Formula & Space group & Functional & Result \\
\hline
intermetallic Ni5Cu2Zn2 & #12 & DFT (r2SCAN) & PDOS(EF) of nickel 3d orbitals per eV per atom of Ni 1.09; PDOS(EF) of copper 3d orbitals per eV per atom of Cu 0.18; PDOS(EF) of zinc 3d orbitals per eV per atom of Zn 0.014 \\
intermetallic Hf2Zn2Al & #65 & DFT (r2SCAN) & unscreened Drude plasma energy 3.60 eV; minimum principal-axis bare plasma energy ħω_p,min 2.91 eV; lowest plasmon frequency 16.30 eV; −Re(ε)/Im(ε) at a wavelength of 633 nm 0.06; solar energy absorption of an opaque layer 43 %; luminous transmittance T_lum for a 10 nm thin film 26 % \\
Y6PtAs2Te3 & #12 & r²SCAN+rVV10 & formation energy from the elements -1.65 eV per atom \\
La4Au3Ga & Pmm2 & DFT (r2SCAN) & Im ε_inter at ħω = 0.5 eV 70; Im ε_inter at ħω = 0.75 eV 49; Im ε_inter at ħω = 1 eV 39; Im ε_inter at ħω = 1.25 eV 27; Im ε_inter at ħω = 1.5 eV 20; Im ε_inter at ħω = 2 eV 15 \\
C6H11NO2 & #2 & r²SCAN+rVV10 & hole effective mass mh* at 10° from [010] 3.5 m_e; valence-band hole effective mass at an angle of 14° to the reciprocal axis c* 13 m_e \\
ZrSnSe3S & #31 & r²SCAN+rVV10 & V/N 25.7 Å3/atom \\
intermetallic Ti2Ta2Co & #139 & DFT (r2SCAN) & average QTAIM charge of Ti 1.10 e; average QTAIM charge of Ta -0.43 e; average QTAIM charge of Co -1.33 e \\
Th4CmO10 & #139 & DFT (r2SCAN) & me* (∥ ab) 3.0 m_e \\